DFT results

Ta$_{2}$Zr$_{4}$C$_{5}$ in C2/m | r2SCAN | density of states at the Fermi level with spin-orbit coupling: 0.25 per eV per atom | cohesive energy including spin-orbit coupling: 7.78 eV atom⁻¹
BiSnSr in Cmcm | r2SCAN+rVV10 | density of states at the Fermi level with spin-orbit coupling: 0.36 per eV per atom
InTaSe2 in P-6m2 | r2SCAN | density of states at the Fermi level with spin-orbit coupling: 0.40 per eV per atom
BiMoO4 in Cmcm | r2SCAN | density of states at the Fermi level with spin-orbit coupling: 0.20 per eV per atom
Ho6CoTe2 in P-62m | r2SCAN+rVV10 (remark: 4f levels left out) | density of states at the Fermi level with spin-orbit coupling: 0.77 per eV per atom
AuAgCe in P$\bar{6}$m2 | r2SCAN | density of states at the Fermi level with spin-orbit coupling: 0.93 per eV per atom
BiMoS in C2/m | r2SCAN+rVV10 | density of states at the Fermi level with spin-orbit coupling: 0.27 per eV per atom
TiIrSe4 in C2/m | r2SCAN+rVV10 | density of states at the Fermi level with spin-orbit coupling: 0.46 per eV per atom
Sc2Hf3N4 in P-3m1 | r2SCAN | density of states at the Fermi level with spin-orbit coupling: 0.33 per eV per atom | cohesive energy including spin-orbit coupling: 6.91 eV atom⁻¹
Ag3PuBr8 in R-3m | r2SCAN+rVV10 | density of states at the Fermi level with spin-orbit coupling: 0.65 per eV per atom
ZrTe in P4/nmm | r2SCAN+rVV10 | density of states at the Fermi level with spin-orbit coupling: 0.36 per eV per atom
HgSbAs in R3m | r2SCAN+rVV10 | density of states at the Fermi level with spin-orbit coupling: 0.18 per eV per atom